First-principles data

## rhombohedral HgCd$_{3}$STe$_{3}$ (No. 160)
Stillinger-Weber (force field) results
remark: without LO-TO splitting
maximum zone-center phonon frequency (no LO-TO splitting): 334 cm⁻¹